Calculations on the reaction O-SiH2(NEt2)* + H2O → O-SiH(NEt2)(OH)* + H2 (co-reactant's ligand exchange; following O-H* + SiH2(NEt2)2 → O-SiH2(NEt2)* + HNEt2; the grafted Si is bonded to one O of the surface) on α-cristobalite SiO2(101) slab with 4.9 single Si–OH groups per square nanometer of surface (computational cell spanning 1.63 nm^2) with r2SCAN+rVV10 yield a highest occupied level of the slab relative to the vacuum level after the reaction and removal of any gaseous product of -5.93 eV, a lowest unoccupied orbital energy of the slab on the vacuum scale after the step, once any gaseous product has left of -1.01 eV and a reaction-induced change in the cell's outward surface dipole, with any gaseous byproduct removed, relative to the surface before the step of 0.02 e Å.